Computed values

When NH$_2$ on Rh(111) with 9.9 preadsorbed CO per nm² (lateral cell area: 1.01 nm²) is calculated with rev-vdW-DF2 (remark: this method missed its lab check on clean surfaces), the reaction energy of formation from gaseous NH$_3$ and gaseous H$_2$ is -0.14 eV and the ΔΔE_ads vs. clean surface (positive = weaker binding) is 0.34 eV.
We ran r²SCAN on V_O near the Al$_2$SiO$_5$/GaN(0001) interface (4.0 Å into the amorphous Al2SiO5 from interface 1, the Ga face, (0001), of GaN against Al2SiO5, at a site bonded to 2 Al + 1 Si, Fermi level at the VBM of GaN, against O2 molecules) (remark: one site in one model; a nearby site is lower; a lower state of another sort isn't counted; includes a wider rearrangement of the stack; a lower structure may be missing; not checked against measurements) and found that its defect formation energy in charge state +2 is 1.86 eV.
We ran RPBE//rev-vdW-DF2 on Al(N(CH3)2)Cl adsorbed on Al/Cu-terminated η2-CuAl(001) (axes b < c < a) (remark: the same calculation in rev-vdW-DF2 missed its lab check) and found that its formation energy E$_f$ with respect to solid aluminum and gaseous CH$_4$, NH$_3$, HCl and H$_2$ is 0.04 eV.
When cyclo[CCCH2CH2CCHCH2CH] adsorbed on Ir(100) is calculated with RPBE//rev-vdW-DF2 (remark: the same calculation in rev-vdW-DF2 missed its lab check), the reaction energy of formation from gaseous CH$_4$ and gaseous H$_2$ is 9.31 eV.